DFT results

hexagonal SrRh₆SbAs₃ (P-6m2) by LDA -> formation enthalpy -0.6 eV/atom
NASICON-type NTP by r2SCAN -> formation enthalpy -2.8 eV/atom
tetragonal ZrTaS (P4/nmm) by r2SCAN+rVV10 -> formation enthalpy -1.1 eV/atom
tetragonal In₄SnBi₂Te (P4mm) by r2SCAN+rVV10 -> formation enthalpy 0.0 eV/atom
monoclinic Sc₅GeSe₅ (C2/m) by r2SCAN -> formation enthalpy -1.8 eV/atom
orthorhombic HfTiWC₃ (Imm2) by r2SCAN -> formation enthalpy -0.7 eV/atom
RbLiCeO3 (Cmcm) by r2SCAN -> formation enthalpy -2.7 eV/atom
tetragonal Hg₁₀TiGe₄Te₂₀ (I-4) by r2SCAN+rVV10 -> formation enthalpy -0.2 eV/atom
monoclinic LiMgMnIn₁₄As₁₆ (C2) by r2SCAN -> formation enthalpy -0.4 eV/atom
monoclinic Zn₂InGaAl₂Sn₂N₈ (Pc) by r2SCAN+rVV10 -> formation enthalpy -0.6 eV/atom
L12 MgAg₃ (Pm-3m) by r2SCAN -> formation enthalpy -0.1 eV/atom
monoclinic CaRe₉Ru₅₀ (Pm) by r2SCAN -> formation enthalpy 0.0 eV/atom